Task: estimate the r2SCAN+rVV10 result for the neutral barium vacancy in C₂H₆BaN₈O₄ (space group No. 15) (Ba-rich conditions).
Answer: defect formation energy 10.8 eV

Q: What does r2SCAN with HSE06 band edges give for the oxygen vacancy in BaNdGaO₄ (space group No. 19) (4a site at x = 0.24, y = 0.45, z = 0.3, growth conditions giving the lowest defect formation energy) (remark: further charges may be stable)?
A: The formation energy with Fermi level at valence band top (charge +2) is -5.17 eV, the formation energy with Fermi level at valence band top (charge +1) is -1.69 eV and the formation energy with Fermi level at valence band top (charge 0) is 1.21 eV.

Q: What does r2SCAN with HSE06 band edges give for a gallium atom occupying a titanium lattice site in Ti(SeO₃)₂ (space group No. 14)?
A: The transition level above valence band (0/-1) is 0.90 eV and the transition level below conduction band (0/-1) is 3.13 eV.

Q: What does r²SCAN give for the (110) surface of ScZr₃N (space group No. 221) (ScZrN termination above 2 Zr)?
A: The work function is 2.9 eV.

Task: estimate the r²SCAN result for a neutral Al vacancy in MAB phase Mn2AlB2 (space group Cmmm) (Al-rich).
Answer: change of net moment 0.0 μB

Task: estimate the r2SCAN with HSE06 band edges result for an interstitial hydrogen atom in kesterite-type copper magnesium tin selenide (at the allowed chemical potentials that minimize its formation energy) (remark: further charges may be stable).
Answer: formation energy with Fermi level at valence band top (charge +1) 0.95 eV and formation energy with Fermi level at valence band top (charge -1) 2.83 eV

Task: estimate the r2SCAN with HSE06 band edges result for the tellurium vacancy in Bi₆Ti₃TeO₁₈ (space group No. 1) (at the allowed chemical potentials that minimize its formation energy).
Answer: formation energy with Fermi level at valence band top (charge -4) 12.49 eV and formation energy with Fermi level at valence band top (charge -6) 15.36 eV

Task: estimate the r2SCAN+U result for the (010) surface of MgCo₂(PO₄)₂ (space group No. 14) (CoO (out of CoO₂) termination above PO, O (out of CoO₂) and O, from the bulk band edges).
Answer: electron affinity 1.0 eV

Task: estimate the HSE06 result for the (001) surface of Ba2CaWO6 (space group I4/m) (ending in O over 2 Ba, from the bulk band edges).
Answer: ionization energy 5.3 eV

Task: estimate the r2SCAN+rVV10 with HSE06 band edges result for a selenium atom occupying an arsenic lattice site in zinc-blende indium arsenide (space group No. 216) (remark: further charges may be stable).
Answer: transition level above valence band (+1/0) 0.42 eV and transition level below conduction band (+1/0) 0.00 eV

Task: estimate the r²SCAN result for chlorine interstitial migration in 4H-silicon carbide (q = -1) (remark: this method missed its lab check).
Answer: migration barrier (within the (0 0 1) plane) 1.24 eV

Task: estimate the r2SCAN+rVV10 with HSE06 band edges result for interstitial selenium in high-temperature germanium diselenide (remark: further charges may be stable).
Answer: transition level above valence band (+2/0) 0.28 eV, transition level below conduction band (+2/0) 2.16 eV, transition level above valence band (0/-2) 2.40 eV and transition level below conduction band (0/-2) 0.04 eV

Q: What does r2SCAN with HSE06 band edges give for a magnesium atom occupying a gallium lattice site in SrGaAlS₄ (space group No. 125) (at the allowed chemical potentials that minimize its formation energy) (remark: further charges may be stable)?
A: The formation energy with Fermi level at valence band top (charge +1) is 1.49 eV, the formation energy with Fermi level at valence band top (charge 0) is 1.32 eV and the formation energy with Fermi level at valence band top (charge -1) is 2.13 eV.

Task: estimate the HSE06 result for the (001) surface of LaIrO3 (space group Pnma) (ending in 2 O over O, from the bulk band edges).
Answer: electron affinity 2.7 eV

Q: What does r2SCAN with HSE06 band edges give for a strontium antisite on the copper site in SrCu₂O₂ (space group No. 141) (remark: further charges may be stable)?
A: The transition level above valence band (+1/-1) is 2.82 eV and the transition level below conduction band (+1/-1) is 0.37 eV.

Task: estimate the r2SCAN+rVV10 result for the (010) surface of C32H28CaO14PbS4 (space group C2/m) (ending in 2 H over C2S).
Answer: surface energy 0.3 J/m2